1. a shorted capacitor of wurtzite Al0.67Sc0.33N (0001) between N-ended TiN(111) electrodes, 8 cation planes thick, ordered alloy with zigzag chains of the rarer cation, rock-salt TiN strained to fit the film, abrupt single-domain model: PBEsol on r2SCAN+rVV10 geometries (remark: the same calculation in r2SCAN+rVV10 missed its lab check; the electrode is strained by up to 5.6%; includes any change in the interface's bonding) electron barrier change ΔΦ_n upon polarization switching (away from the electrode minus toward it) -0.02 eV
2. amorphous Ga-Zn-O with Ga:Zn = 1:1, Zn atom (bonded to 5 O; 2.91 Å from the defect) at an O vacancy holding one H (charge +1; as H on metal; the missing O was bonded to 2 Ga and 2 Zn; nearest metals Zn at 1.6 Å, Zn at 1.9 Å, Ga at 3.1 Å, Zn at 3.1 Å and Ga at 3.2 Å): DFT-r2SCAN (remark: such values missed their lab check; a learned potential made the glass; includes a lasting rearrangement of the glass) ⁶⁷Zn NMR quadrupolar coupling parameter C_Q -16.3 MHz, quadrupolar asymmetry 0.85
3. tetragonal polymorph of ZrO₂ (P42/nmc) with 12.5% of its cation sites taken by In and 12.5% by Ta, stress-free, Zr₂₄In₄Ta₄O₆₄ SQS supercell, one configuration: r2SCAN+rVV10 theoretical density 6.737 g/cm³, effective frequency of the polar phonons 189 cm⁻¹
4. Cu in No. 225, under [221] uniaxial tensile stress: DFT-r2SCAN tensile modulus at low strain 193 GPa